Computed values

tetragonal magnesium difluoride, F-site Br
functional: r2SCAN
Bader charge of the Br atom (defect charge +4): 1.60 e
Bader charge of the Br atom (defect charge +3): 1.03 e
Bader charge of the Br atom (defect charge +2): 0.47 e
Bader charge of the Br atom (defect charge +1): -0.09 e
Bader charge of the Br atom (defect charge 0): -0.78 e

ordered AlSb₀.₅As₀.₅ (P4̄m2), Sb-site Br, ordered phase of the alloy
functional: r²SCAN+rVV10
Bader charge of the Br atom (defect charge +2): -0.88 e
Bader charge of the Br atom (defect charge 0): -0.92 e

ordered Hf₀.₅Zr₀.₅O₂ (P2₁), O-site Br, ordered alloy, lattice site 2a, coordination shell Zr ×2, Hf ×1, O ×1 at avg. 2.21 Å
functional: r2SCAN
remark: this charge state isn't settled
Bader charge of the Br atom (defect charge -2): -0.62 e